{"formula": "K2AuBi", "sg": "Cmcm", "xc": "HSE06 + spin-orbit coupling", "electrical conductivity per relaxation time σ/τ of the undoped material at 900 K [×10¹⁸ per Ω m s]": 0.0049}
{"formula": "TaS3 (tantalum sulfide)", "sg": "P21/m, No. 11", "xc": "HSE06 + spin-orbit coupling", "electrical conductivity per relaxation time σ/τ of the undoped material at 300 K [×10¹⁸ per Ω m s]": 0.00025, "electrical conductivity per relaxation time σ/τ of the undoped material at 600 K [×10¹⁸ per Ω m s]": 0.074, "electrical conductivity per relaxation time σ/τ of the undoped material at 900 K [×10¹⁸ per Ω m s]": 0.59}